First-principles data

a free-standing (10-10) film of 6 cation layers cut from wurtzite (P63mc) AlN, 3×2 cell, bare, doped with 1 Y for Al per 92 Å² cell, dopants in the outermost cation layer by PBEsol on r2SCAN+rVV10 geometries (remark: the same calculation in r2SCAN+rVV10 missed its lab check) → segregation energy from the film's middle (negative if favorable) -2.137 eV per Y